Computed values

Q: What does DFT (r2SCAN) give for orthorhombic ZrIrAl (No. 38)?
A: The color coordinate L* is 79, the a* coordinate in CIELAB color space is 0.00, the b* (CIELAB color) is 6 and the C* (CIELAB color) is 6.

Q: What does DFT (r2SCAN) give for rhombohedral SrAu6Si (No. 166)?
A: The calculated density is 12.5 g/cm³.

Q: What does DFT (r2SCAN) give for Sc3Mg2Co (Cmmm)?
A: The average Bader volume of Sc is 15.5 Å3, the average Bader volume of Mg is 22.6 Å3 and the average Bader volume of Co is 33.0 Å3.

Q: What does DFT (r2SCAN) give for orthorhombic CeY3N4 (No. 65)?
A: The formation energy per atom is -1.88 eV per atom.

Task: estimate the DFT (r2SCAN) result for trigonal La2Pt6Al (No. 164).
Answer: average Bader volume of La 18.8 Å3, average Bader volume of Pt 21.4 Å3 and average Bader volume of Al 5.4 Å3

Q: What does DFT (r2SCAN) give for Cu3Au-type HfPt3?
A: The average Bader volume of Hf is 11.4 Å3 and the average Bader volume of Pt is 17.6 Å3.

Task: estimate the DFT (r2SCAN) result for CaZn9Al2 (I41/amd).
Answer: ε2^inter(0.5 eV) 150, ε2^inter(0.75 eV) 80, ε2^inter(1 eV) 57, ε2^inter(1.25 eV) 57, ε2^inter(1.5 eV) 52 and ε2^inter(2 eV) 39

Task: estimate the DFT (r2SCAN) result for orthorhombic Sc2InSi (No. 38).
Answer: V/N 21.2 Å³/atom

Task: estimate the r2SCAN+rVV10 result for monoclinic Ga2AlTe3 (No. 12).
Answer: occupation n_5p per Te atom 4.2 and tellurium 5p band centre (filled states only, valence band top at zero) -2.65 eV

Q: What does DFT (r2SCAN) give for CaMg5As4 (P-3m1)?
A: The Mg–As nearest-neighbor distance is 2.62 Å and the Ca–As nearest-neighbor distance is 3.07 Å.

Q: What does DFT (r2SCAN) give for YSc2Pd9 (P4/mmm)?
A: The mean net atomic charge of Y from Bader analysis is 1.73 e, the mean net atomic charge of Sc from Bader analysis is 1.67 e and the mean net atomic charge of Pd from Bader analysis is -0.56 e.

Q: What does r2SCAN+rVV10 give for Rb2Ag2ZrS4 (C222)?
A: The mean net atomic charge of Rb from Bader analysis is 0.83 e, the mean net atomic charge of Ag from Bader analysis is 0.28 e, the mean net atomic charge of Zr from Bader analysis is 1.96 e and the mean net atomic charge of S from Bader analysis is -1.05 e.